* LaCmBr3Cl3 in #174, +3% [11-20] uniaxial strain, lateral dimensions fixed: r²SCAN highest spin moment of any atom 6.542 Bohr magnetons
* SrCu3Si4O12 in #204: PBEsol+SOC highest spin moment of any atom 0.603 Bohr magnetons, magnitude of the largest atomic orbital magnetic moment 0.059 Bohr magnetons